Calculated properties

formula	space group	theory	remark	mixing enthalpy with respect to Fm-3m TiAg2Al and Fm-3m TiNi2Al [meV per atom]
AgAl4Ni7Ti4	P-43m	DFT-PBEsol	doubtful	30.10
Ag3Al4Ni5Ti4	P-43m	vdW-DF2	doubtful	58.22